Simulation summary

Crystal, Symmetry, Functional, Remark, Electronic part of the linear electro-optic coefficient r63 [pm/V], Electronic part of the linear electro-optic coefficient r41 [pm/V], Electronic part of the linear electro-optic coefficient r51 [pm/V], Electronic part of the linear electro-optic coefficient r13 [pm/V]
tetragonal ordered ZnSn₀.₅Ge₀.₅P₂, "I-4, no. 82", r2SCAN, signs depend on the cell's orientation, 2.94, 2.90, 0.44, 0.45